Calculated properties

Formula  Space group  Method  Result
La3Ni7Ag2  R-3m  r2SCAN meta-GGA  Drude plasma energy ħΩ_p 2.64 eV; √⟨v_F²⟩ 2.72 ×10⁵ m/s; λ × ρ0 20.7 ×10⁻¹⁶ Ω m²; plasma frequency along the direction where it is lowest 2.22 eV; highest plasma frequency ωp in any direction 3.33 eV; resistivity–mean free path product along the best axis 13.9 ×10⁻¹⁶ Ω m²
Sr₂Pt₄As₃  #119  r2SCAN meta-GGA  Drude plasma energy ħΩ_p 3.05 eV; √⟨v_F²⟩ 3.61 ×10⁵ m/s; λ × ρ0 22.9 ×10⁻¹⁶ Ω m²; plasma frequency along the direction where it is lowest 1.66 eV; highest plasma frequency ωp in any direction 3.55 eV; resistivity–mean free path product along the best axis 17.2 ×10⁻¹⁶ Ω m²
Cu₂ZnGaS₄  #121  r2SCAN meta-GGA  Drude plasma energy ħΩ_p 2.71 eV; √⟨v_F²⟩ 2.77 ×10⁵ m/s; λ × ρ0 21.1 ×10⁻¹⁶ Ω m²; plasma frequency along the direction where it is lowest 2.48 eV; highest plasma frequency ωp in any direction 2.83 eV; resistivity–mean free path product along the best axis 19.6 ×10⁻¹⁶ Ω m²
ZrRhAuZn  #119  r2SCAN meta-GGA  Drude plasma energy ħΩ_p 1.90 eV; √⟨v_F²⟩ 3.69 ×10⁵ m/s; λ × ρ0 61.8 ×10⁻¹⁶ Ω m²; plasma frequency along the direction where it is lowest 1.73 eV; highest plasma frequency ωp in any direction 1.98 eV; resistivity–mean free path product along the best axis 60.3 ×10⁻¹⁶ Ω m²
AuSn₃As  #12  r2SCAN+rVV10  Drude plasma energy ħΩ_p 3.97 eV; √⟨v_F²⟩ 6.75 ×10⁵ m/s; λ × ρ0 22.9 ×10⁻¹⁶ Ω m²; plasma frequency along the direction where it is lowest 2.69 eV; highest plasma frequency ωp in any direction 4.77 eV; resistivity–mean free path product along the best axis 17.7 ×10⁻¹⁶ Ω m²
Hf₂TiRu₃  #123  r2SCAN meta-GGA  Drude plasma energy ħΩ_p 4.25 eV; √⟨v_F²⟩ 7.53 ×10⁵ m/s; λ × ρ0 20.8 ×10⁻¹⁶ Ω m²; plasma frequency along the direction where it is lowest 4.21 eV; highest plasma frequency ωp in any direction 4.34 eV; resistivity–mean free path product along the best axis 19.6 ×10⁻¹⁶ Ω m²
NiPd8Pt2  C2/m  r2SCAN meta-GGA  Drude plasma energy ħΩ_p 4.59 eV; √⟨v_F²⟩ 3.19 ×10⁵ m/s; λ × ρ0 9.82 ×10⁻¹⁶ Ω m²; plasma frequency along the direction where it is lowest 4.35 eV; highest plasma frequency ωp in any direction 4.80 eV; resistivity–mean free path product along the best axis 9.00 ×10⁻¹⁶ Ω m²
TiSb  #63  r2SCAN meta-GGA  Drude plasma energy ħΩ_p 1.63 eV; √⟨v_F²⟩ 1.89 ×10⁵ m/s; λ × ρ0 38.5 ×10⁻¹⁶ Ω m²; plasma frequency along the direction where it is lowest 1.57 eV; highest plasma frequency ωp in any direction 1.72 eV; resistivity–mean free path product along the best axis 32.7 ×10⁻¹⁶ Ω m²
Y₂Ir₂Al₃  #12  r2SCAN meta-GGA  Drude plasma energy ħΩ_p 3.90 eV; √⟨v_F²⟩ 4.93 ×10⁵ m/s; λ × ρ0 17.6 ×10⁻¹⁶ Ω m²; plasma frequency along the direction where it is lowest 3.19 eV; highest plasma frequency ωp in any direction 4.71 eV; resistivity–mean free path product along the best axis 13.7 ×10⁻¹⁶ Ω m²
Ta₄C₂AsP  #187  r2SCAN meta-GGA  Drude plasma energy ħΩ_p 5.51 eV; √⟨v_F²⟩ 7.36 ×10⁵ m/s; λ × ρ0 12.4 ×10⁻¹⁶ Ω m²; plasma frequency along the direction where it is lowest 5.31 eV; highest plasma frequency ωp in any direction 5.88 eV; resistivity–mean free path product along the best axis 12.0 ×10⁻¹⁶ Ω m²
PdAu₃Zn₄  #51  r2SCAN meta-GGA  Drude plasma energy ħΩ_p 8.00 eV; √⟨v_F²⟩ 11.9 ×10⁵ m/s; λ × ρ0 9.44 ×10⁻¹⁶ Ω m²; plasma frequency along the direction where it is lowest 7.83 eV; highest plasma frequency ωp in any direction 8.25 eV; resistivity–mean free path product along the best axis 9.07 ×10⁻¹⁶ Ω m²
RhIn₅  #51  r2SCAN meta-GGA  Drude plasma energy ħΩ_p 5.01 eV; √⟨v_F²⟩ 8.03 ×10⁵ m/s; λ × ρ0 16.6 ×10⁻¹⁶ Ω m²; plasma frequency along the direction where it is lowest 3.84 eV; highest plasma frequency ωp in any direction 5.69 eV; resistivity–mean free path product along the best axis 13.0 ×10⁻¹⁶ Ω m²
SrMg₅Zn₂  #71  r2SCAN meta-GGA  Drude plasma energy ħΩ_p 5.70 eV; √⟨v_F²⟩ 8.24 ×10⁵ m/s; λ × ρ0 12.9 ×10⁻¹⁶ Ω m²; plasma frequency along the direction where it is lowest 5.21 eV; highest plasma frequency ωp in any direction 6.37 eV; resistivity–mean free path product along the best axis 11.0 ×10⁻¹⁶ Ω m²
CaYCuSi₃  #69  r2SCAN meta-GGA  Drude plasma energy ħΩ_p 3.20 eV; √⟨v_F²⟩ 4.74 ×10⁵ m/s; λ × ρ0 24.0 ×10⁻¹⁶ Ω m²; plasma frequency along the direction where it is lowest 2.52 eV; highest plasma frequency ωp in any direction 3.81 eV; resistivity–mean free path product along the best axis 18.0 ×10⁻¹⁶ Ω m²
Hf4NbIr3  I4/mmm  r2SCAN meta-GGA  Drude plasma energy ħΩ_p 3.14 eV; √⟨v_F²⟩ 3.96 ×10⁵ m/s; λ × ρ0 22.6 ×10⁻¹⁶ Ω m²; plasma frequency along the direction where it is lowest 2.57 eV; highest plasma frequency ωp in any direction 3.39 eV; resistivity–mean free path product along the best axis 18.6 ×10⁻¹⁶ Ω m²
Ca2Pd6Te  C2/m  r2SCAN meta-GGA  Drude plasma energy ħΩ_p 3.33 eV; √⟨v_F²⟩ 4.00 ×10⁵ m/s; λ × ρ0 19.7 ×10⁻¹⁶ Ω m²; plasma frequency along the direction where it is lowest 2.89 eV; highest plasma frequency ωp in any direction 3.96 eV; resistivity–mean free path product along the best axis 14.8 ×10⁻¹⁶ Ω m²
MnNiIrAl  F-43m  r2SCAN meta-GGA  Drude plasma energy ħΩ_p 5.09 eV; √⟨v_F²⟩ 7.71 ×10⁵ m/s; λ × ρ0 15.9 ×10⁻¹⁶ Ω m²; charge-current spin polarization Pj 98 %
Au₇In₃  #2  r2SCAN meta-GGA  Drude plasma energy ħΩ_p 6.54 eV; √⟨v_F²⟩ 10.4 ×10⁵ m/s; λ × ρ0 12.6 ×10⁻¹⁶ Ω m²; plasma frequency along the direction where it is lowest 6.21 eV; highest plasma frequency ωp in any direction 6.95 eV; resistivity–mean free path product along the best axis 11.2 ×10⁻¹⁶ Ω m²
CaInGe  #12  r2SCAN meta-GGA  Drude plasma energy ħΩ_p 3.48 eV; √⟨v_F²⟩ 7.06 ×10⁵ m/s; λ × ρ0 31.3 ×10⁻¹⁶ Ω m²; plasma frequency along the direction where it is lowest 2.31 eV; highest plasma frequency ωp in any direction 4.81 eV; resistivity–mean free path product along the best axis 18.0 ×10⁻¹⁶ Ω m²
CrMnCoSi  #216  r2SCAN meta-GGA  Drude plasma energy ħΩ_p 1.25 eV; √⟨v_F²⟩ 1.44 ×10⁵ m/s; λ × ρ0 51.5 ×10⁻¹⁶ Ω m²; charge-current spin polarization Pj 100 %
KAu₄Sn₆  #70  r2SCAN meta-GGA  Drude plasma energy ħΩ_p 3.59 eV; √⟨v_F²⟩ 6.44 ×10⁵ m/s; λ × ρ0 26.8 ×10⁻¹⁶ Ω m²; plasma frequency along the direction where it is lowest 2.29 eV; highest plasma frequency ωp in any direction 4.11 eV; resistivity–mean free path product along the best axis 20.0 ×10⁻¹⁶ Ω m²
Au₂PbP₂  #63  r2SCAN meta-GGA  Drude plasma energy ħΩ_p 5.04 eV; √⟨v_F²⟩ 7.75 ×10⁵ m/s; λ × ρ0 15.9 ×10⁻¹⁶ Ω m²; plasma frequency along the direction where it is lowest 4.75 eV; highest plasma frequency ωp in any direction 5.35 eV; resistivity–mean free path product along the best axis 13.2 ×10⁻¹⁶ Ω m²
In₂Se  #194  r2SCAN+rVV10  Drude plasma energy ħΩ_p 3.40 eV; √⟨v_F²⟩ 6.25 ×10⁵ m/s; λ × ρ0 29.4 ×10⁻¹⁶ Ω m²; plasma frequency along the direction where it is lowest 3.30 eV; highest plasma frequency ωp in any direction 3.57 eV; resistivity–mean free path product along the best axis 23.9 ×10⁻¹⁶ Ω m²
Cr₂Ir₃B₅  #44  r2SCAN meta-GGA  Drude plasma energy ħΩ_p 2.37 eV; √⟨v_F²⟩ 2.63 ×10⁵ m/s; λ × ρ0 24.8 ×10⁻¹⁶ Ω m²; plasma frequency along the direction where it is lowest 1.87 eV; highest plasma frequency ωp in any direction 2.90 eV; resistivity–mean free path product along the best axis 16.9 ×10⁻¹⁶ Ω m²
SrCo₆As₄  #187  r2SCAN meta-GGA  Drude plasma energy ħΩ_p 2.07 eV; √⟨v_F²⟩ 2.03 ×10⁵ m/s; λ × ρ0 25.7 ×10⁻¹⁶ Ω m²; plasma frequency along the direction where it is lowest 1.02 eV; highest plasma frequency ωp in any direction 3.27 eV; resistivity–mean free path product along the best axis 10.7 ×10⁻¹⁶ Ω m²
K₃Pd₃As₂  #166  r2SCAN+rVV10  Drude plasma energy ħΩ_p 2.11 eV; √⟨v_F²⟩ 3.23 ×10⁵ m/s; λ × ρ0 37.8 ×10⁻¹⁶ Ω m²; plasma frequency along the direction where it is lowest 2.07 eV; highest plasma frequency ωp in any direction 2.17 eV; resistivity–mean free path product along the best axis 33.0 ×10⁻¹⁶ Ω m²
Ba8CuAu3  R-3m  r2SCAN+rVV10  Drude plasma energy ħΩ_p 1.95 eV; √⟨v_F²⟩ 2.89 ×10⁵ m/s; λ × ρ0 40.9 ×10⁻¹⁶ Ω m²; plasma frequency along the direction where it is lowest 1.85 eV; highest plasma frequency ωp in any direction 2.00 eV; resistivity–mean free path product along the best axis 38.8 ×10⁻¹⁶ Ω m²
Zr2Cu2Zn15  R-3m  r2SCAN meta-GGA  Drude plasma energy ħΩ_p 3.98 eV; √⟨v_F²⟩ 5.78 ×10⁵ m/s; λ × ρ0 18.9 ×10⁻¹⁶ Ω m²; plasma frequency along the direction where it is lowest 3.93 eV; highest plasma frequency ωp in any direction 4.07 eV; resistivity–mean free path product along the best axis 18.7 ×10⁻¹⁶ Ω m²
Sr2Rh4AgSn3  P-4m2  r2SCAN meta-GGA  Drude plasma energy ħΩ_p 3.25 eV; √⟨v_F²⟩ 4.78 ×10⁵ m/s; λ × ρ0 22.7 ×10⁻¹⁶ Ω m²; plasma frequency along the direction where it is lowest 2.64 eV; highest plasma frequency ωp in any direction 3.52 eV; resistivity–mean free path product along the best axis 19.4 ×10⁻¹⁶ Ω m²
TiMoCrMn  #216  r2SCAN meta-GGA  Drude plasma energy ħΩ_p 5.00 eV; √⟨v_F²⟩ 4.72 ×10⁵ m/s; λ × ρ0 10.5 ×10⁻¹⁶ Ω m²; charge-current spin polarization Pj -73 %
Sc₃TiTa₃N₈  #166  r2SCAN meta-GGA  Drude plasma energy ħΩ_p 4.77 eV; √⟨v_F²⟩ 6.57 ×10⁵ m/s; λ × ρ0 15.2 ×10⁻¹⁶ Ω m²; plasma frequency along the direction where it is lowest 3.98 eV; highest plasma frequency ωp in any direction 5.12 eV; resistivity–mean free path product along the best axis 13.3 ×10⁻¹⁶ Ω m²
La2CuSe  Cmcm  r2SCAN+rVV10  Drude plasma energy ħΩ_p 2.83 eV; √⟨v_F²⟩ 3.12 ×10⁵ m/s; λ × ρ0 20.5 ×10⁻¹⁶ Ω m²; plasma frequency along the direction where it is lowest 1.93 eV; highest plasma frequency ωp in any direction 3.32 eV; resistivity–mean free path product along the best axis 15.1 ×10⁻¹⁶ Ω m²